YAgW2O8 (space group C2/m), neutral W vacancy (6-fold site), 24-atom cell, from the pure elements
functional: HSE06 hybrid DFT
E$_{form}$: 12.46 eV

Cu$_{5}$S$_{4}$ (space group #121), neutral Cu-site vacancy (VCu) (site 2 of 3), 36-atom cell, Cu-rich growth conditions
functional: r2SCAN meta-GGA
remark: doubtful: it includes the strain energy of another functional's geometry
E$_{form}$: 1.36 eV

Pb$_{2}$Cd$_{2}$SSe$_{3}$ (space group #1), neutral O interstitial (O$_\text{i}$), 32-atom supercell, referenced to the pure elements
functional: r2SCAN meta-GGA
E$_{form}$: -0.19 eV

MoOBr$_{4}$ (space group #79), neutral Br-site vacancy (VBr), 30-atom supercell, referenced to the pure elements
functional: HSE06 hybrid DFT
remark: doubtful: it includes the strain energy of another functional's geometry
E$_{form}$: 0.59 eV

Ba$_{3}$Ca$_{3}$As$_{2}$P$_{4}$ (space group #189), neutral Ba-site vacancy (VBa), 36-atom supercell, referenced to the pure elements
functional: SevenNet-l3i5 (machine-learned potential)
E$_{form}$: 3.04 eV

CeNi4B (space group P6/mmm), neutral Ni vacancy (6-fold site), 36-atom cell, from the pure elements
functional: HSE06 hybrid DFT
remark: doubtful: it includes the strain energy of another functional's geometry
E$_{form}$: 1.27 eV

SnSi5 (space group Cmc21), neutral Si-on-Sn antisite, 36-atom cell, Si-rich
functional: DFT (PBEsol)
E$_{form}$: 0.61 eV

Zn8SSeTe6 (space group No. 25), neutral Zn vacancy (VZn) (next to 1 S, 1 Se and 2 Te), pure-element reservoirs, 32-atom supercell
functional: HSE06 hybrid DFT
remark: doubtful: it includes the strain energy of another functional's geometry
E$_{form}$: 3.33 eV

Ga8P3As2Sb3 (space group P3m1), neutral P interstitial, 48-atom cell, from the pure elements
functional: PET-OMat-S (machine-learned potential)
E$_{form}$: 1.78 eV

Ti$_{2}$VO$_{6}$ (space group #136), neutral O-site vacancy (v$_\text{O}$) (site 2 of 2), 36-atom supercell, referenced to the pure elements
functional: OFR2
remark: doubtful: it includes the strain energy of another functional's geometry
E$_{form}$: 3.73 eV

Hf3Se4Te2 (space group P3m1), neutral Se vacancy (site 3 of 4), 36-atom cell, from the pure elements
functional: HSE06+D3(BJ)
remark: doubtful: it includes the strain energy of another functional's geometry
E$_{form}$: 4.81 eV

InGa$_{4}$AlSb$_{6}$ (space group #3), neutral interstitial In (In$_\text{i}$), 24-atom supercell, referenced to the pure elements
functional: HSE06 hybrid DFT
remark: doubtful: it includes the strain energy of another functional's geometry
E$_{form}$: 2.70 eV